At the HISS level, Si_Al with added H near the a-Al2O3/a-InGaZnO4 interface (0.9 Å into the a-Al2O3 from interface 1) (remark: one site in one model; shallow levels aren't counted; the passivant doesn't stay bonded at the defect) shows an only stable charge state within the gap of amorphous InGaZnO4 of 2 e.